Simulation summary

At the DFT-r2SCAN level, OsSr2H6 in Fm-3m, no. 225 shows an electronic contribution to the dielectric constant from r2SCAN of 3.98. According to DFT-r2SCAN, Y2O4 in C2/m, no. 12 has an electronic contribution to the dielectric constant from r2SCAN of 3.88. At the DFT-r2SCAN level, In2HgSe3 in Pmma, no. 51 shows an electronic contribution to the dielectric constant from r2SCAN of 8.61. According to DFT-r2SCAN, kyanite (Al2SiO5) has an electronic contribution to the dielectric constant from r2SCAN of 2.92. According to DFT-r2SCAN, Li12Na3CsGe4O16 in I4/m, no. 87 has an electronic contribution to the dielectric constant from r2SCAN of 2.79. At the DFT-r2SCAN level, hafnium oxysulfide (HfOS) in P4/nmm, no. 129 shows an electronic contribution to the dielectric constant from r2SCAN of 8.34. At the DFT-r2SCAN level, Sn2MgO3 in Pnma, no. 62 shows an electronic contribution to the dielectric constant from r2SCAN of 6.43. At the DFT-r2SCAN level, cation-ordered wurtzite WZn3N4 shows an electronic contribution to the dielectric constant from r2SCAN of 6.33.